Formula & System & Method & Remark & Result \\
\hline
amorphous HfO2 with 6.7 OH per nm² & reaction Hf(NO3)4 → Hf(NO3)3* + NO3* at a full inhibitor layer of acetic acid (bound by AcOH + OH* → C2H3O2* + H2O; 6.7 per nm²), less one molecule per cell,, 1.19 nm² cell & r2SCAN+rVV10 & not checked against measurements; one patch of a glass that a learned potential made & reaction energy to the adsorbed products, relative to the separated reactants -0.65 eV \\
TiN(111), with a full layer of O in the places of the next N, and H on one O in three, carrying the product of O-H* + MoCp2H2 → O-MoH(C5H5)2* + H2 & reaction MoH(C5H5)2* + H2 → MoH2(C5H5)2* + H* (with that H on an atom that held the fragment), 0.93 nm² cell, gas at 10 Pa & transition-state theory on rev-vdW-DF2//r2SCAN+rVV10 & not checked against measurements; a by-product's leaving isn't counted; a product has no bond to the surface, and might desorb; a structure isn't fully relaxed; other bonds change too; the precursor's own reaction is doubtful; the reference surface relaxed to a lower form & log10 of the net rate per site in s⁻¹ at 150 °C, ignoring competing reactions -8.6; log10 of the net rate per site in s⁻¹ at 250 °C, ignoring competing reactions -6.4; log10 of the net rate per site in s⁻¹ at 350 °C, ignoring competing reactions -5.0; log10 of the net rate per site in s⁻¹ at 450 °C, ignoring competing reactions -3.9 \\